DFT results

PET-OMAD-S+D3(BJ) (machine-learned potential) predicts that Li₂HfI₆ (P3̄1m) (remark: without LO-TO splitting) has a highest optical phonon frequency at Γ of 276 cm⁻¹.
LDA gives Al2Sc2Zr (I4/mmm) (remark: doubtful: it includes the strain energy of another functional's geometry) a formation energy of -0.2 eV per atom.
r²SCAN gives YScCu₂ (P4/mmm) a DOS within ~0.2 eV of EF of 0.616 states/eV per atom, an average electron speed at the Fermi level of 4.744 10⁵ m/s, a free-carrier plasma energy averaged over all directions of 4.830 eV, an intraband plasma energy for polarisation parallel to the basal plane of 5.174 eV, a Drude plasma energy ħω_p along the c axis of 4.055 eV and a direction-averaged ρλ of 11.48 10⁻¹⁶ Ω m².
LDA gives spinel MgTi₂O₄ a DOS within ~0.4 eV of EF of 0.566 states/eV per atom.
BLYP gives Al₃Au₂Zn (P4/mmm) a formation energy of -0.2 eV per atom.
HSE06 gives ZrAuIn (P63mc) a lowest q = 0 optical phonon frequency ν_opt (minus sign if imaginary) of 66.70 cm⁻¹.
PET-OMat-S (machine-learned potential) predicts that PbGe₄S₂Se₃ (R3m) has a second-order elastic constant C44 of 23.66 GPa, a polycrystalline Poisson's ratio ν (Hill average) of 0.265, a longitudinal sound speed in the polycrystalline material of 3.309 km/s, a S-wave velocity of the polycrystalline material of 1.871 km/s and a θD from the mean sound velocity of 214.9 K.
SCAN predicts that K2PtS2 (Cmc21) (at 3 GPa) has a calculated VBM–CBM gap of 1.7 eV.